{"formula": "CrPt2Cd", "sg": "P4/mmm", "xc": "HISS", "atomic volume [Å^3/atom]": 15.8}
{"formula": "CaAg2PbSSe3", "sg": "P1, triclinic", "xc": "MS-PBEl", "electronic DOS in a window of about ±0.2 eV centered on the Fermi energy [states/eV per atom]": 0.447}
{"formula": "Ga4AlBAs6", "sg": "P3m1, trigonal", "case": "+2% biaxial strain in the (11-20) plane, other dimensions held", "xc": "DFT-r2SCAN", "remark": "doubtful: the gap is so narrow that the bands may be crossed or inverted", "calculated lowest direct bandgap [eV]": 0.122}
{"formula": "CaSc2O4", "sg": "Pnma, orthorhombic", "xc": "DFT-PBEsol", "CBM effective mass [m_0]": 0.95}
{"formula": "TiHf2S5Se", "sg": "Cm, monoclinic", "xc": "r2SCAN+D3(BJ)", "heat of formation [eV per atom]": -1.73}
{"formula": "Au3NbS3Se", "sg": "R3m", "xc": "M06-SX", "atomic volume [Å^3/atom]": 26.4}
{"formula": "Sn3Si6C", "sg": "Imm2, orthorhombic", "case": "+1% biaxial strain in the (001) plane", "xc": "DFT-PBEsol", "energy difference ΔE with respect to the unstrained lattice [meV per atom]": 1.749, "mean biaxial stress (tension positive) [GPa]": 1.299}
{"formula": "PbSn2HgSe4", "sg": "Cmmm, orthorhombic", "xc": "DFT-r2SCAN", "relative energy vs. P2/m ordering [meV per atom]": -0.706}